| formula | space group | theory | remark | result |
|---|---|---|---|---|
| monoclinic Ba2CuIn3 | Cm, #8 | r²SCAN | metallic, and in good metals electrons carry most of the heat | K/G 2.17; speed of longitudinal sound waves 2.92 km s⁻¹; transverse sound velocity 1.56 km s⁻¹; mean sound speed 1.74 km s⁻¹; ΘD 166 K; κ_min 0.35 W/(m·K) |
| CaMg2Ga | Cmcm | r²SCAN | - | average Ca Bader charge 1.31 e; average Mg Bader charge 0.86 e; average Ga Bader charge -3.03 e |